First-principles data

free-standing (101) slab of nonpolar orthorhombic (Pbcn) HfO₂ with 5 cation layers, indexed on a 4.9 × 5.7 × 5.2 Å cell, bare; r2SCAN+rVV10 (remark: not checked against measurements); out-of-plane distance between metal-ion layers 1 and 2, numbered from each free surface and averaged over the two 1.458 Å; out-of-plane distance between metal-ion layers 2 and 3, numbered from each free surface and averaged over the two 1.926 Å
slab model of the orthorhombic Pca21 ZrO₂ (100) surface (free-standing, 6 cation layers), polar axis c, with 2 NH3 taken up on each face per 26 Å² cell; r2SCAN+rVV10 (remark: not checked against measurements); out-of-plane distance between metal-ion layers 1 and 2, numbered from each free surface and averaged over the two 2.710 Å; out-of-plane distance between metal-ion layers 2 and 3, numbered from each free surface and averaged over the two 2.662 Å; out-of-plane distance between metal-ion layers 3 and 4, numbered from each free surface and averaged over the two 2.652 Å
free-standing (110) slab of monoclinic (P21/c) Hf₀.₅Zr₀.₅O₂ with 8 cation layers, Hf and Zr in alternate planes, with 3 × (O replaced by NH) on each face per 38 Å² cell; r2SCAN+rVV10 (remark: not checked against measurements); out-of-plane distance between metal-ion layers 1 and 2, numbered from each free surface and averaged over the two 1.360 Å; out-of-plane distance between metal-ion layers 2 and 3, numbered from each free surface and averaged over the two 2.152 Å; out-of-plane distance between metal-ion layers 3 and 4, numbered from each free surface and averaged over the two 1.476 Å; out-of-plane distance between metal-ion layers 4 and 5, numbered from each free surface and averaged over the two 2.142 Å